Calculated properties

| Compound | Symmetry | System | Method | Remark | Result |
|---|---|---|---|---|---|
| alpha-quartz silica | P3$_{2}$21 | H$_{\mathrm{i}}$-O$_{\mathrm{i}}$, M$_{tot}$ = 1 μ_B at q = 0, M$_{tot}$ = 0 μ_B at q = -1, metastable state at q = -1 | DD-r2SCAN | from an extrapolated curve; such barriers missed their lab check, and real ones can be far lower | classical hole-capture energy barrier from the crossing of the configuration-coordinate curves, initial charge -1 2.34 eV |
| bond-breaking step MoO$_{2}$Br$_{2}$* → MoOBr$_{2}$* + O* on oxygen-precovered molybdenum (110), 10.7 O nm⁻² | - | 1.12 nm² of surface per periodic cell | harmonic transition-state theory on rev-vdW-DF2 | this method missed its lab check on clean surfaces' barriers; the layer has a lower arrangement that the search missed; the saddle has no imaginary mode on a rigid slab; the layer rearranges into a higher form than its reference, and a lower one may exist; an earlier saddle may be higher; may be too fast, as any rise to the separated fragments isn't counted | log10 γ (reaction probability per gas-phase collision with the surface, no blocking by the layer, 300 °C) 0.0 |
| amorphous InGaZnO$_{4}$ bearing 6.9 OH groups per square nanometer | - | C atom (bonded to 3 H and C; one of 4 alike) of intact adsorbed Si(OEt)4, coverage 0.86 × 10¹⁴ cm⁻² | PBEsol ΔSCF on r2SCAN+rVV10 geometries | not checked against measurements; one small patch, and a learned potential made the glass; the surface is metastable, as it has a lower form; partly dissociated, with a bond stretched by over 18%; a bond of the surface opens | core-level C 1s binding-energy shift (relative to C bonded to 3 H and C in gaseous Si(OEt)4) -1.07 eV |
| wurtzite GaN with In on 33.3% of the cation sites | - | (0001) film at +3% biaxial strain, one quasi-random Ga32In16N48 cell | r2SCAN+rVV10 | - | volume per cation site 26.19 Å³; c-to-a ratio 1.547; average internal cell parameter u, in units of c 0.3863; mean biaxial stress (tension positive) 9.9 GPa |
| SiH$_{2}$Cl$_{2}$ on the fluorinated β-Ga$_{2}$O$_{3}$(010) surface carrying 2.9 terminal and 8.7 bridging F atoms per nm² | - | coverage 0.73 per nm², reacted: split into SiH2FCl (with F from the surface, unbound) and Cl (on Ga), 1 Si-Cl bond opened | HSE06-D3//r2SCAN+rVV10 | not checked against measurements; the surface is metastable, as it has a lower form; other products may be lower | reaction energy for chemisorption from the gas, with reaction at the surface (negative = exothermic) -1.14 eV |
| (010) face of orthorhombic NiSi (Pnma, b shortest), initially bare, with fluorine adsorbed at an areal density of 3.5 atoms nm⁻² | - | reaction 1/2 F2(g) → F(surface), simulation cell with a 1.13 nm² cross-section parallel to the surface | RPBE//r2SCAN+rVV10 | not checked against measurements; the starting surface has a lower form | mean ΔE$_{rxn}$ from zero up to this coverage -4.12 eV; interval-averaged reaction energy (coverage from 0.9/nm² to the current coverage) -4.10 eV |
| amorphous mixed oxide of indium, gallium and zinc in the atomic proportions 3:1:1 | - | 11 non-hydroxyl O atoms (those within 4 Å of the defect) at interstitial H (charge -1; as a hydroxyl; nearest metals In at 2.7 Å, In at 2.7 Å, In at 3.0 Å, In at 3.3 Å and In at 3.5 Å) | r²SCAN | not checked against measurements; a learned potential made the glass; it may ionize in a larger cell; metals trap two of the electrons, and in HSE06 such forms are almost never as stable as charge +1; without the cell's charged background, about 0.2 eV higher per unit of positive charge | mean O 1s ΔBE (initial state, same atoms, defective minus defect-free) -0.01 eV |
| Ir | Fm-3m | free-standing 2.32 nm thick (110) film, 17 atomic layers, 300 K, current along [001] | PBEsol on rescaled r2SCAN geometries | not checked against measurements | ballistic-limit G/W 38.6 G₀/nm; ballistic conductance normalised to cross-sectional area 1.30 ×10¹⁵ S/m²; ballistic conductance per unit area relative to bulk 0.631; σ/σ$_{bulk}$ (same constant τ) 0.369 |
| tBuNH2 adsorbed on bare Rh(111) | - | 1.01 intact molecules per nm² | r2SCAN+rVV10 | - | Q$_{Bader}$(adsorbate), net 0.17 e; adsorbate-induced work function change -1.36 eV |
| β-Si$_{3}$N$_{4}$(0001) with NH$_{2}$ and NH coverages of 6.0 and 6.0 nm⁻² | - | band of the antisymmetric N-H stretch of weakly hydrogen-bonded NH2 bonded to Hf and Si (one mode per cell) at the reacting site after the step N-HfCl3* + NH3 → N-HfCl2(NH2)* + HCl (earlier: HfCl4 binds at N-H and loses Cl as HCl), cell covering 1.5 square nanometres | r2SCAN+rVV10 | the product may have lower forms | mean bond distance of the stretching bonds 1.012 Å; Cartesian IFC between the bonded atoms in the bond direction 41.6 eV/Å²; d(H···N) 2.37 Å |
| aqueous-phase reaction of the OH⁻ anion with the cyclic silicon nitride cluster SiF$_{2}$NH(SiH$_{2}$NH)$_{2}$ that breaks the Si–N bond of SiF$_{2}$-NH | - | with 3 extra explicit water molecules and 1 M etchant, via an associative route | ωB97M-V/SMD//B3LYP-D4 | this method missed its lab check | free energy of the pre-reaction complex with respect to the isolated reactants at 25 °C 27.1 kJ mol⁻¹; first transition-state free energy referenced to the reactants at infinite separation (silicon–oxygen bond formation, 25 °C) 53.5 kJ mol⁻¹; Gibbs free energy of the first intermediate (adduct) relative to the separated reactants at 25 °C -29.5 kJ mol⁻¹; Gibbs free energy of the second transition state (H transfer) relative to the separated reactants at 25 °C 13.5 kJ mol⁻¹; ΔG(separated reactants → adduct Int2) at 25 °C 7.0 kJ mol⁻¹; Gibbs energy ΔG of the post-reactive complex relative to the reactants at infinite separation (25 °C) -81.1 kJ mol⁻¹ |
| electron-impact fragmentation of NbFCl$_{3}$ gas into the cation NbCl$_{3}$⁺ and the atomic anion F⁻ | - | - | PBE0-D3(BJ)//ωB97X-D3(BJ) | not checked against measurements | reaction threshold energy from thermochemistry at 0 K 10.27 eV |
| diffusion of the interstitial H along the Σ3 (112)[1-10] symmetric tilt grain boundary in CsCl-type NiAl | - | - | r²SCAN | not checked against measurements | migration barrier along [1-10] 0.78 eV; migration barrier along [11-1] 0.80 eV; minimum migration barrier over directions, relative to the bulk value 0.22 eV; migration barrier in the easiest direction minus the bulk's, plus the segregation energy -0.13 eV |
| GeSi3 | P-4m2 | B on Ge's site, an ordered alloy | DD-RSH-CAM + a hydrogenic model with r2SCAN's band mass | this method missed its lab check | ε(0/-) − E$_{v}$ 0.03 eV; E$_{c}$ − ε(0/-) 0.87 eV |
| CoSi2 | - | (153) surface, fluorite structure, unreconstructed, terrace ending in a whole Si-Co-Si layer, vicinal to (111), lowest-energy edge termination in PBEsol at midway chemical potentials, whose least coordinated atom is Si with 5 neighbours, with 1 more Si atom per period than the crystal and its terraces would have | RPBE on rescaled PBEsol geometries | not checked against measurements | electron work function 4.76 eV |
| Bi-doped 4H-SiC (P6₃mc, 1.56% of Si sites substituted, 7.6×10²⁰ cm⁻³) | - | neutral dopants periodically arranged on quasi-cubic sites (4 C neighbors, symmetry 3m), undoped lattice constants from r2SCAN, SOC omitted | HSE06 on r2SCAN geometries | not checked against measurements; another form is close in energy, and other methods may prefer it | change in energy on doping of the lowest minority-spin level arising from the splitting of the conduction band edge -0.261 eV; minority-spin spectral weight of the lowest CBM sublevel 14 %; shift of the second-lowest minority-spin CBM-derived level upon doping -0.038 eV; minority-spin spectral weight carried by the second-lowest level arising from the splitting of the conduction band minimum (CBM) 66 %; shift on doping of the third-lowest level into which the conduction band edge splits (minority spin) 0.061 eV; spectral weight of the third-lowest level into which the conduction band edge splits (minority spin) 16 % |